Computed values

- zincblende cadmium(II) telluride [F-43m, #216], Ge atom occupying a Te lattice site (GeTe), using elemental reference phases for the atomic chemical potentials: HSE06 hybrid DFT (remark: not checked against measurements) formation energy with Fermi level at valence band top (charge -2) 5.43 eV
- clean (110)-oriented GaAs surface, surface Ga atom (bonded to 3 As, and to N of the adsorbate; 0.2 Å below the adsorbate-free surface's top heavy atom) beside intact adsorbed SiMe3(NHSiMe3), adsorbate coverage of 0.74 per nm²: PBEsol ΔSCF on r2SCAN+rVV10 geometries (remark: its lab check passed, but had no case like this) core-level Ga 2p3/2 binding-energy shift (relative to the substrate's own line) 0.16 eV
- an extra Y atom in amorphous TiB2, relaxed from the largest voids, mean over sites: RPBE on r2SCAN geometries (remark: not checked against measurements; a learned potential made the glass; the glass settled further at some sites) solution energy (against bulk Y) -1.18 eV
- gas-phase ligand exchange PtH2(CH3)Cp + BH3 → PtH3Cp + BH2CH3: CCSD(T)//ωB97X-D3(BJ) (remark: not checked against measurements) reaction enthalpy at 298 K -76.9 kJ/mol
- lone Pd adatom at a square-microfaceted A step on Co(0001): r2SCAN+rVV10 energy at the step's foot relative to the terrace -0.846 eV
- amorphous ternary oxide containing indium and zinc in a mole ratio of 5 to 1, O atom (bonded to 4 In; 3.47 Å from the defect) at an O vacancy with one H 2.1 Å away (charge -1; as H on metal; the missing O was bonded to 3 In; the metals nearest to the vacant site are In at 1.7 Å, In at 1.8 Å, In at 2.2 Å, In at 3.6 Å and In at 3.9 Å): HSE06 on r2SCAN geometries (remark: such values missed their lab check; a learned potential made the glass; the structure isn't a minimum in HSE06; metals trap two of the electrons, and in HSE06 such forms are almost never as stable as charge +1) quadrupole coupling C_Q of ¹⁷O 3.69 MHz
- a-In–Ga–Zn–O with cation ratio In:Ga:Zn = 1:1:4, In atom (bonded to 4 O; 3.53 Å from the defect) at an O vacancy holding two H (charge +2; as one H on metal and a hydroxyl; the missing O was bonded to 1 In, 1 Ga and 2 Zn; nearest metals Ga at 1.9 Å, Zn at 2.0 Å, In at 2.6 Å, Ga at 3.3 Å and Zn at 3.5 Å): HSE06 on r2SCAN geometries (remark: such values missed their lab check, which had only other elements; a learned potential made the glass; the structure isn't a minimum in HSE06) quadrupole coupling C_Q of ¹¹⁵In -187 MHz
- amorphous ternary oxide containing indium and zinc in a mole ratio of 1 to 1, Zn atom (bonded to 3 O; to 4 O without the defect; 1.70 Å from the defect) at an O vacancy (charge 0; the missing O was bonded to 2 In and 2 Zn; nearest metals Zn at 1.7 Å, In at 1.8 Å, In at 2.1 Å, Zn at 2.3 Å and Zn at 3.0 Å): r2SCAN meta-GGA (remark: not checked against measurements; a learned potential made the glass; with the core hole its sign may differ) initial-state Zn 1s binding-energy shift (relative to its element's mean in the defect-free film) 0.84 eV, initial-state Zn 1s binding-energy shift (relative to the same atom without the defect) 0.69 eV
- rhombohedral yttrium oxide fluoride, Se atom occupying a F lattice site (SeF): r2SCAN with HSE06 band edges (remark: an unsure finite-size correction; the host's gap may be too narrow; this method missed its lab check) transition level above valence band (+5/+3) 1.77 eV, transition level below conduction band (+5/+3) 4.87 eV, transition level above valence band (+3/+1) 1.83 eV, transition level below conduction band (+3/+1) 4.81 eV
- Si3Ge (space group P-4m2) in which Zn replaces 2.08% of the Si atoms (7.5×10²⁰ cm⁻³), ordered alloy host, neutral periodic dopants, site surrounded by 2 Si and 2 Ge, undoped r2SCAN lattice kept, Wyckoff site symmetry mm2, no SOC: HSE06 on r2SCAN geometries (remark: not checked against measurements; another form is close in energy, and other methods may prefer it; unreliable, as the coarse k-mesh may polarize the carriers falsely) spin splitting of the valence band edge (minority minus majority) 0.077 eV, spin splitting of the conduction band edge (minority minus majority) 0.005 eV
- Cl-modified W(110) (14.2 Cl nm⁻² added to the bare surface), recoil ejection of Cl from the surface, outward normal impulse on an outermost chlorine atom bound to 1 surface tungsten atom, 0.85 nm² simulation cell at 0 K: r2SCAN molecular dynamics (remark: this method missed its lab check on differences between elements' cohesive energies; from the kinematics of one elastic head-on hit from behind, so not a sputtering threshold) minimum He ion energy to give the threshold recoil 12.4 eV, minimum Ne ion energy to give the threshold recoil 4.89 eV, minimum Ar ion energy to give the threshold recoil 4.54 eV, minimum Kr ion energy to give the threshold recoil 5.41 eV, minimum Xe ion energy to give the threshold recoil 6.75 eV, minimum electron energy to give the threshold recoil 68.5 keV
- 2H-MoS2 (P63/mmc) with 6.25% of the S atoms replaced by F (2.3×10²¹ cm⁻³), bulk layered crystal, periodic array of neutral dopants, at the undoped r2SCAN+rVV10 lattice, a competing form, site symmetry 3m: r2SCAN+rVV10 (remark: not checked against measurements) energy relative to the preferred form with site symmetry m 0.12 eV, mean nearest-neighbor distance of F 2.265 Å, displacement of F from the lattice site 0.23 Å, magnetic moment per dopant 1 μB